crystal; symmetry; case; theory; remark; substitution energy E_sub [eV]
W2MoCrN4; P-3m1; Ni_Cr center, sublattice concentration 1/4; PBEsol; doubtful; 1.24
LiFeP; P4/nmm; Mo_Fe center, sublattice concentration 1/8; PET-OMat-S (machine-learned potential); -; 1.38
ordered Ta0.5Nb0.5C; P-6m2; Bi_Ta center, sublattice concentration 1/8; PBEsol; -; 6.22
ordered Sc0.5Al0.5N; P3m1; C_N center (next to 1 Al and 3 Sc), sublattice concentration 1/18; MACE-MPA-0 (machine-learned potential); -; 3.98
TiMoN2; P-6; Bi substituting for Mo (site 1 of 3), 1 in 9; SevenNet-l3i5 (machine-learned potential); -; 4.30
TaW2MoS8; P-6m2; As_S center (site 4 of 4), sublattice concentration 1/24; PBE+D3(BJ); -; 2.41
antifluorite K2S; -; As_S center, sublattice concentration 1/8; PET-OMat-S (machine-learned potential); -; 2.80
InGa3Al2N6; P3m1; Se_N center (site 5 of 6), sublattice concentration 1/18; LDA; doubtful: it includes the strain energy of another functional's geometry; 3.32
ordered Sn0.5Si0.5O2; Cmmm; Bi_Sn center, +2% biaxial strain in the (001) plane ({001} in the parent tetragonal cell), 1/4 doping; PBEsol; -; 3.26
In4TeSeS2; P3m1; As substituting for Se, 1 in 4; PBE+D3(BJ); -; 1.49
ZnGeCSe; R3m; Cl_Se center, sublattice concentration 1/7; PBE; -; -0.32
TeSe; P3221; P_Se center, +1.6% biaxial strain in the (0001) plane, 1/12 doping; PBE+D3(BJ); -; 0.65